Simulation summary

At the DD-RSH-CAM level, an As dopant on a Cd site in Mg3CdTe4 (magnesium cadmium telluride) (space group #215) (an ordered alloy) (remark: a charge may not be stable; a further charge may be stable) shows a lowest charge state that is stable of -3 e. According to r2SCAN with HSE06 band edges, Ir on Ga's site in Ga7AlAs8 (space group F-43m) (an ordered alloy, on the 4a site with 4 As neighbours at a mean 2.46 Å) has a lowest charge state that is stable of -1 e. According to HSE06, Re on Al's site in InAl3As4 (space group P-43m) (an ordered alloy) has a lowest charge state that is stable of -1 e.